First-principles data

Task: estimate the r2SCAN result for Mg3VIr4 (space group P4/mmm).
Answer: V-site Vzz -1.19 ×10²¹ V/m², V-site field-gradient asymmetry parameter 0.00, V quadrupolar coupling constant CQ (absolute value) 1.49 MHz and highest NQR transition frequency for V 0.319 MHz